Computed values

## trirutile-type Bi₂MgO₆, +2% biaxial strain in the (001) plane, other dimensions held
r²SCAN results
reflectance at 589 nm: 20.10 %
589 nm refractive index: 2.499
optical constant k at λ = 589 nm: 0.518
193 nm refractive index: 1.857
optical constant k at λ = 193 nm: 0.625

## silicon(IV) chloride (SiCl₄) (I4̄3m, no. 217), at 1 GPa
DD-r2SCANH results
remark: doubtful: the result may owe much to the strain of another method's geometry
reflectance at 589 nm: 4.612 %
589 nm refractive index: 1.547
193 nm refractive index: 1.647

## ordered Cd₀.₅Zn₀.₅Se (Amm2, no. 38)
PBEsol results
reflectance at 589 nm: 33.89 %
589 nm refractive index: 3.711
optical constant k at λ = 589 nm: 0.509
193 nm refractive index: 1.767
optical constant k at λ = 193 nm: 2.335

## strontium superoxide (SrO₄) (C2/c, no. 15), +3.6% shear strain between [100] and [010]
OFR2 results
reflectance at 589 nm: 76.15 %
589 nm refractive index: 0.074
optical constant k at λ = 589 nm: 0.295
193 nm refractive index: 1.681
optical constant k at λ = 193 nm: 0.278

## iridium diboride (IrB₂) (Pmmn, no. 59), at 10 GPa
r²SCAN results
reflectance at 589 nm: 55.76 %
589 nm refractive index: 2.462
optical constant k at λ = 589 nm: 3.205
193 nm refractive index: 2.244
optical constant k at λ = 193 nm: 1.697

## Ag₃GeS₄ (Pmn2₁, no. 31), +2% uniaxial strain along [001], other dimensions held
r²SCAN results
reflectance at 589 nm: 13.43 %
589 nm refractive index: 2.136
optical constant k at λ = 589 nm: 0.184
193 nm refractive index: 2.241
optical constant k at λ = 193 nm: 1.401

## InIrCa₂O₆ (C2/m, no. 12)
PBEsol results
reflectance at 589 nm: 23.83 %
589 nm refractive index: 2.395
optical constant k at λ = 589 nm: 1.025
193 nm refractive index: 1.970
optical constant k at λ = 193 nm: 1.137

## MgPtGa (P-62m)
r²SCAN results
reflectance at 589 nm: 74.26 %
589 nm refractive index: 2.065
optical constant k at λ = 589 nm: 4.764
193 nm refractive index: 1.000
optical constant k at λ = 193 nm: 1.734

## Au5Al2 (C2/c)
r²SCAN results
reflectance at 589 nm: 67.85 %
589 nm refractive index: 2.203
optical constant k at λ = 589 nm: 4.141
optical constant k at λ = 193 nm: 1.534

## Ba3SrNi2Bi2O12 (P-4m2)
r²SCAN results
reflectance at 589 nm: 45.44 %
589 nm refractive index: 1.397
optical constant k at λ = 589 nm: 2.121
193 nm refractive index: 1.941
optical constant k at λ = 193 nm: 0.257

## zinc monoxide (ZnO) (P3m1, no. 156)
mBJ results
reflectance at 589 nm: 8.473 %
589 nm refractive index: 1.821
optical constant k at λ = 589 nm: 0.000
193 nm refractive index: 1.800
optical constant k at λ = 193 nm: 0.240
experiment: ZnO (P63mc): refractive index = 2.1 (at 550 nm, transparent contact layer material)

## HgSb2SeSCl2 (Cm)
PBEsol results
reflectance at 589 nm: 36.39 %
589 nm refractive index: 3.535
optical constant k at λ = 589 nm: 1.290
193 nm refractive index: 1.058
optical constant k at λ = 193 nm: 1.723

## ZnTa₂ (Fmmm, no. 69), +1% uniaxial strain along [010]
r²SCAN results
reflectance at 589 nm: 51.49 %
589 nm refractive index: 2.923
optical constant k at λ = 589 nm: 2.952
193 nm refractive index: 1.530
optical constant k at λ = 193 nm: 2.379

## Ni₃PdGe₂ (P4mm, no. 99)
SCAN results
reflectance at 589 nm: 53.98 %
589 nm refractive index: 3.070
optical constant k at λ = 589 nm: 3.181
193 nm refractive index: 1.519
optical constant k at λ = 193 nm: 1.916

## SnCu₃ (P6₃/mmc, no. 194), +1.2% biaxial strain in the (11-20) plane
r²SCAN results
reflectance at 589 nm: 60.82 %
589 nm refractive index: 3.047
optical constant k at λ = 589 nm: 3.838
193 nm refractive index: 1.252
optical constant k at λ = 193 nm: 2.087

## ordered Mg₀.₂₅Hg₀.₇₅S₀.₅Se₀.₅ (R3m, no. 160), +2% biaxial strain in the (0001) plane
r²SCAN results
reflectance at 589 nm: 25.03 %
589 nm refractive index: 2.847
optical constant k at λ = 589 nm: 0.625
193 nm refractive index: 2.225
optical constant k at λ = 193 nm: 1.516